First-principles data

Compound  Symmetry  System  Functional  Remark  Result
InAlAs2  P3m1  -  MACE-MPA-0 (machine-learned potential)  -  formation energy -0.34 eV/atom
YGe<sub>2</sub>  I4<sub>1</sub>/amd, no. 141  -1% biaxial strain in the (001) plane  PET-OMat-S (machine-learned potential)  -  energy difference ΔE with respect to the unstrained lattice 1.914 meV per atom; average in-plane stress (tensile positive) -1.431 GPa
CuP<sub>2</sub>CrSe<sub>6</sub>  C2, no. 5  -  PBEsol+DMFT  -  largest lasting magnetic moment of any d shell in the paramagnetic regime 3.232 Bohr magnetons; maximum equal-time d-shell moment 3.427 Bohr magnetons
Bi<sub>2</sub>O<sub>2</sub>Te  I4/mmm, no. 139  -  PET-OMAD-S (machine-learned potential)  -  volume 19.8 Å³/atom
BaSeP<sub>2</sub>O<sub>8</sub>  C2/m, no. 12  -3% biaxial strain in the (001) plane  MACE-MPA-0 (machine-learned potential)  -  energy difference ΔE with respect to the unstrained lattice 11.54 meV per atom; average in-plane stress (tensile positive) -4.301 GPa
TaNiGa  P-62m, no. 189  on the lattice of ZrNiGa  r2SCAN meta-GGA  -  mean NN distance 2.581 angstrom; Ta-site bond length averaged over the 11 nearest neighbours 2.831 angstrom
La<sub>4</sub>PdO<sub>7</sub>  C2/m, no. 12  -  r2SCAN meta-GGA  -  calculated minimum vertical band gap 1.147 eV
Zr2Pd2InBi  I-42d  -  DFT (PBEsol)  -  Debye temperature from elastic constants 286.4 K
SiGe<sub>2</sub>C  P3m1, no. 156  -  r2SCAN meta-GGA  -  calculated energy band gap 0.00 eV
Cd<sub>8</sub>Se<sub>5</sub>STe<sub>2</sub>  F222, no. 22  -  DFT-LDA  doubtful: it includes the strain energy of another functional's geometry  formation energy -0.37 eV/atom
SrCa<sub>2</sub>YTe<sub>4</sub>  P2/m, no. 10  -  MACE-MPA-0 (machine-learned potential)  without LO-TO splitting  highest Γ-point phonon frequency 167 cm⁻¹
Rh<sub>2</sub>CoAl<sub>3</sub>  P4/mmm, no. 123  -  HSE06 hybrid DFT  doubtful: it includes the strain energy of another functional's geometry  formation energy -1.11 eV/atom